Crystal, Space group, System, Method, Remark, Result
O vacancy near the interface of amorphous HfO2 on monolayer MoS2, -, "6.1 Å into the amorphous HfO2 from interface 1, total charge +1, reaction: H in the O vacancy → the vacancy + H on a nearby anion", HSE06+D3(BJ), one path at one site in one model; not checked against measurements, forward activation energy 2.80 eV; reverse barrier 0.29 eV; energy change of the reaction (products minus reactants) 2.51 eV
gas-phase dissociative ionization e⁻ + isoprene → CH2CHCCH2⁺ + CH3 + 2 e⁻, -, "parent molecule: 2-methyl-1,3-butadiene", r²SCAN-D4//ωB97X-D3(BJ), -, thermodynamic threshold energy at 0 K 11.07 eV
HfRhSn, P-62m, r2SCAN structure, r²SCAN+SOC + Boltzmann transport with a constant mean free path, "the same calculation in r2SCAN missed its lab check; so anisotropic that a polycrystal's value can lie far from the mean; numerically unsure, as it hardly conducts in one direction", "ordinary Hall effect (OHE) coefficient in a weak a-axis magnetic field at 295 K (negative for electrons) 5.15 ×10⁻¹⁰ m³/C; ordinary weak-field Hall coefficient at 295 K with the field along the c axis (negative for electron-like carriers) -141 ×10⁻¹⁰ m³/C; ordinary Hall effect (OHE) coefficient averaged over orientations at 295 K (weak field, negative for electrons) -43.5 ×10⁻¹⁰ m³/C"
a-GaZnO (Ga:Zn = 1:1), -, "O atom (neighbours Ga at 1.78 Å (which has 3 O), Ga at 1.82 Å (4 O); 2.78 Å from the defect) at an O vacancy holding two H (charge +1; as H2; the missing O was bonded to 2 Ga and 2 Zn; nearest metals Ga at 1.9 Å, Zn at 2.4 Å, Zn at 3.0 Å, Zn at 3.0 Å and Ga at 3.1 Å)", LAK on r²SCAN geometries, a learned potential made the glass; this form is never the stable one in HSE06, s-projected atomic spin population (PAW sphere) 0.006 electrons; atomic p spin population (PAW sphere) 0.051 electrons
"anion dissociation (NbOCl2⁻ → NbCl2⁻ + O, gas phase)", -, -, ωB97M-V//ωB97X-D3(BJ), not checked against measurements; a ground state's spin is unsure, D(0 K) 7.91 eV
reaction Ti(N(CH3)2)4* → Ti(CH3NCH2)(N(CH3)2)3* + H* on Si-terminated C54-TiSi2(111) precovered with 17.6 Ti per nm², -, cell cross-section 1.82 nm^2, optB88-vdW//rev-vdW-DF2, "the same calculation in rev-vdW-DF2 missed its lab check on clean surfaces' barriers; the program warned about an electronic state; the barrier may be too high, as the path starts above the reactants' lowest state", activation energy from the adsorbed reactant 0.57 eV
bare W(110) surface, -, "reaction HfCl4 → HfCl3* + Cl* at a full inhibitor layer of C6H6 (bound by C6H6 → C6H5* + ½ H2; 2.7 per nm²), simulation cell cross-section 1.48 nm²", optB88-vdW//r²SCAN+rVV10, "not checked against measurements; from a constrained structure, not a true saddle; the top may be a constrained point on the way into the layer", "saddle-point energy relative to the isolated reactants -0.42 eV; inhibitor-induced shift in transition-state energy (inhibited minus uninhibited surface, each at its best site) 2.02 eV"
Si(001)-(2×1):H at an in-plane strain of +3.0%, -, "reaction H* + H* → H2(g) (recombinative desorption) at the two atoms of one dimer (Si-H and Si-H), periodic surface cell, 2.51 nm²", transition-state theory on HSE06-D3(BJ)//r²SCAN+rVV10 with a CCSD(T) cluster correction, r2SCAN+rVV10 missed its lab check on barriers, log10 of k in 1/s for the activated step at a temperature of 400 °C -7.5; log10 of k in 1/s for the activated step at a temperature of 600 °C -2.7; log10 of k in 1/s for the activated step at a temperature of 800 °C 0.4; log10 of k in 1/s for the activated step at a temperature of 1000 °C 2.4
Zr(NEtMe)4 adsorbed on amorphous Al2O3 with 7.2 F per nm², -, "not dissociated, surface concentration 0.45E14 cm-2", RPBE-D3//r²SCAN+rVV10, "not checked against measurements; one small patch, and a learned potential made the glass; the surface is metastable, as it has a lower form", E_ads (negative for stable adsorption) -2.20 eV
"OH-covered Cu2O(100) (5.6 bridging OH per nm²), a model for native Cu oxide", -, "full inhibitor layer of (dimethylamino)trimethylsilane (bound by SiMe3(NMe2) + H* → SiC3H9* + C2H7N), A = 1.43 nm², θ = 2.8 molecules nm⁻²", r²SCAN+rVV10, -, "average length of the Si–O bonds anchoring the molecules to the surface 1.66 Å; average Bader charge on each molecule's largest adsorbed fragment 0.82 e; supercell dipole moment change from the uninhibited surface, positive when the positive end points to the vacuum 0.26 e Å"
the reaction HCHO* → CH2* + O* on Co(0001), -, -, harmonic transition-state theory on r²SCAN+rVV10//rev-vdW-DF2, the same calculation in rev-vdW-DF2 missed its lab check on barriers, "base-10 logarithm of the forward reaction rate constant in s⁻¹ at 200 °C 5.8; base-10 logarithm of the forward reaction rate constant in s⁻¹ at 300 °C 7.1; base-10 logarithm of the forward reaction rate constant in s⁻¹ at 400 °C 8.0; log10 of the reverse rate constant in s⁻¹ at 300 °C, per site at unit coverages 1.7; log10 of the reactive sticking probability at 300 °C 0.0"
pair of neutral Si and Ru atoms in vacuum, -, "interaction energy as a fraction of the bare internuclear repulsion, lowest state identified", scalar-relativistic r²SCAN, not checked against measurements, screening function at an interatomic distance of 1.8 Å -0.000557; screening function at an interatomic distance of 2 Å -0.000893
"IrH(PF3)2 adsorbate on IrSi(011) with Si termination, indexed with axes b < a < c", -, -, optB88-vdW//rev-vdW-DF2, the same calculation in rev-vdW-DF2 missed its lab check, "ΔE_f [Ir(s), HF(g), PH3(g), H2(g) reference] -6.07 eV"
a-In–Ga–Zn–O with cation ratio In:Ga:Zn = 1:1:2, -, "In atom (neighbours O at 2.16, 2.19, 2.21, 2.21, 2.25 and 2.31 Å; nearest metal Zn at 3.04 Å; 4.95 Å from the defect) at an O vacancy holding one H (charge 0; as H on metal; the missing O was bonded to 1 In and 3 Zn; nearest metals Zn at 1.7 Å, In at 1.9 Å, Zn at 2.1 Å, Zn at 2.6 Å and Zn at 3.5 Å)", LAK on r²SCAN geometries, a learned potential made the glass; it may ionize in a larger cell; this form is never the stable one in HSE06, s-projected atomic spin population (PAW sphere) 0.005 electrons; atomic p spin population (PAW sphere) 0.002 electrons; d-projected spin population within the atomic PAW sphere 0.001 electrons
InGaZnO4 quenched into the amorphous state at 3 K ps⁻¹, -, "In atom (bonded to 5 O and 1 H; to 5 O without the defect; 2.18 Å from the defect) at interstitial H (charge -1; as H on metal; nearest metals Zn at 1.7 Å, Zn at 1.9 Å, In at 2.2 Å, Ga at 2.7 Å and Ga at 3.1 Å)", LAK on r²SCAN geometries, "such values missed their lab check, which had only other elements; a learned potential made the glass; usually not the lowest form at this charge; includes a lasting rearrangement of the glass", C_Q(¹¹⁵In) 200 MHz
electron-induced ion-pair dissociation of gaseous RhCl(CO)2 into CO⁺ and RhCl(CO)⁻, -, -, r²SCAN-D4//ωB97X-D3(BJ), not checked against measurements, thermodynamic threshold energy at 0 K 13.26 eV
shorted FeCAP made of (111)-oriented Pca21 Hf0.5Zr0.5O2 and Ru(0001) electrodes, -, "6 cation planes thick, ordered alloy, hcp Ru strained to fit the film, abrupt single-domain model, polarization counted from cubic fluorite, with 1/2 O removed and 1/2 F added for each outermost cation at its top interface, polarized toward the top interface", PBEsol with a finer k-mesh on r²SCAN+rVV10 geometries, not checked against measurements; includes any change in the interface's reconstruction, "energy change from the stoichiometric interface (relative to O2 and F2 at 0 K, uncorrected) -0.11 eV per O replaced"
4H-SiC (P63mc) with B on 2.78% of the Si sites (1.3×10²¹ cm⁻³), -, "periodic array of neutral dopants, site beside 4 C (hexagonal), at the undoped r2SCAN lattice, site symmetry 3m, no spin-orbit coupling", HSE06 on r²SCAN geometries, "this method missed its lab check; another form is close in energy, and other methods may prefer it", "theoretical carrier-induced bandgap shift at matched hole density (undoped host, uniform neutralising background) -0.039 eV; optical mass m_opt with the acceptors replaced by host atoms and jellium at the same hole count 0.962 m₀; unscreened free-carrier plasma energy of the dopant-free host under p-type jellium doping to the same carrier concentration 1.39 eV"
"NH3 adsorbed on zinc-blende ZnS(110), with one H2S for each top Zn, a third of them split into SH and H", -, "not dissociated, surface concentration 0.82E14 cm-2", rev-vdW-DF2//r²SCAN+rVV10, "not checked against measurements; the surface is metastable, as it has a lower form; at best metastable, as a reacted form is lower in r2SCAN+rVV10", E_ads (negative for stable adsorption) -0.45 eV
gas-phase dissociation TeEtCl → TeEt + Cl, -, -, CCSD(T)//ωB97X-D3(BJ), not checked against measurements, bond dissociation energy at 0 K 2.64 eV
"cleavage of adsorbed SiN(C(CH3)(NCH3))(CH3) into surface-bound N,N'-dimethylacetamidinate and Si* on the (0001) face of ruthenium", -, "Me-amd: N,N'-dimethylacetamidinate", harmonic transition-state theory on RPBE//rev-vdW-DF2, -, "base-10 logarithm of the forward reaction rate constant in s⁻¹ at 200 °C 12.9; base-10 logarithm of the forward reaction rate constant in s⁻¹ at 300 °C 13.1; base-10 logarithm of the forward reaction rate constant in s⁻¹ at 400 °C 13.1; log10 of the reverse rate constant in s⁻¹ at 300 °C, per site at unit coverages 8.6"
wurtzite beryllium oxide, P63mc, molybdenum dopant on a beryllium site, DD-RSH-CAM, less sure for a partly filled d or f shell; the host's gap may be too wide, (1-/0) level relative to the valence band maximum 8.20 eV; (1-/0) level's depth below the conduction band minimum 3.48 eV; (3-/1-) level relative to the valence band maximum 10.10 eV; (3-/1-) level's depth below the conduction band minimum 1.57 eV
Si_Ti defect 1.3 Å beneath the Al-terminated (110) surface of Al3Ti, -, Si displaced from the lattice site after relaxation, BEEF-vdW on rescaled rev-vdW-DF2 geometries, the same calculation in rev-vdW-DF2 missed its lab check on pure metals, "energy to replace one titanium atom with silicon using the elemental solids as reservoirs 2.37 eV; E_seg (vs. equivalent site 4.0 Å deep, negative when this site is preferred) 0.21 eV"
"nitrogen incorporated in place of oxygen in an amorphous oxide of In, Ga and Zn in the atomic ratio 1:2:1", -, "O site originally coordinated by Ga (1.84 Å), Zn (1.92 Å) and In (2.10 Å)", HISS, "a learned potential made the glass; not checked against measurements, and a related check on crystals missed; one site in one model; includes a lasting rearrangement of the glass", "ΔE_rxn of O vacancy filling (½N2 reference, charge 0 → -1, E_F = E_C, negative when favored) -0.77 eV; ΔE_rxn of O vacancy filling (½N2 reference, charge +2 → -1, E_F = E_C, negative when favored) -1.31 eV"